DFT results

Within rSCAN, WIrCu in P4/nmm, No. 129 (remark: doubtful: it includes the strain energy of another functional's geometry) is found to have a formation energy of -0.02 eV per atom.

Within PET-MAD-S 1.6+D3(BJ) (machine-learned potential), Ag₃VSe₄ in P4̄3m, No. 215 is found to have a formation energy of -0.32 eV per atom.